Computed values

compound, symmetry, theory, result
PdRuLa2, "P4/mmm, tetragonal", DFT-r2SCAN, electronic density of states at the Fermi level N(EF) 0.25 per eV per atom
AgZnScCl6, P-31c, DFT-r2SCAN, conduction-band density-of-states effective mass 8.4 m_e; effective DOS Nc (T = 300 K) 6.1e+20 per cm³; energy difference between the first and second conduction bands 0.00 eV; hole effective mass 2.1 m_e; density of states effective mass of holes 7.8 m_e; hole effective density of states (Nv) at 300 K 5.5e+20 per cm³
C15H8N2OS, P21, r2SCAN+rVV10, average atomic basin volume of carbon from Bader analysis 10.1 Å^3; average atomic basin volume of hydrogen from Bader analysis 6.4 Å^3; average atomic basin volume of oxygen from Bader analysis 19.7 Å^3; average atomic basin volume of nitrogen from Bader analysis 19.0 Å^3; average atomic basin volume of sulfur from Bader analysis 22.8 Å^3
Mo6VNb, "Amm2, orthorhombic", DFT-r2SCAN, ε2 at 0.5 eV excluding the intraband (Drude) term 49; ε2 at 0.75 eV excluding the intraband (Drude) term 27; ε2 at 1 eV excluding the intraband (Drude) term 37; ε2 at 1.25 eV excluding the intraband (Drude) term 40; ε2 at 1.5 eV excluding the intraband (Drude) term 34; ε2 at 2 eV excluding the intraband (Drude) term 28
NaP15, "P-1, triclinic", r2SCAN+rVV10, Bader partial charge averaged over Na sites 0.86 e; Bader partial charge averaged over P sites -0.06 e
Au6Ag5Mg, "Cmmm, orthorhombic", DFT-r2SCAN, average interband dielectric loss factor ε″ over the 800–2500 nm band 13
SnCr2Na2S6, "C2/m, monoclinic", DFT-r2SCAN, hull distance 0.0 meV per atom; crystal binding energy relative to isolated atoms 3.82 eV per atom; density 3.42 g/cc; E_form (SOC) -1.076 eV per atom
PdVTa, "P4/nmm, tetragonal", DFT-r2SCAN, 400–700 nm absorption cross section per volume of a sphere in water in the small-particle limit 11 μm²/μm³; 700–1350 nm absorption cross section per volume of a sphere in water in the small-particle limit 4.0 μm²/μm³
Sn2MnSbS5, "Cmc2_1, orthorhombic", r2SCAN+rVV10, abs(m_spin) on Mn (SOC) 3.50 Bohr magnetons
Ca3Rh3Zn8, Immm, DFT-r2SCAN, 4d orbital population per Rh atom (occupied states) 8.9; DOS-weighted average of E − EF over occupied Rh 4d states -2.09 eV; 3d orbital population per Zn atom (occupied states) 10; DOS-weighted average of E − EF over occupied Zn 3d states -7.38 eV
C30H40Br2O2S2, "P-1, triclinic", DFT-HSE06, calculated E_gap 3.98 eV
Rh3Y4Ge, "Pmm2, orthorhombic", DFT-r2SCAN, real part of the relative permittivity at 633 nm -2.9; imaginary part of the relative permittivity at 633 nm 23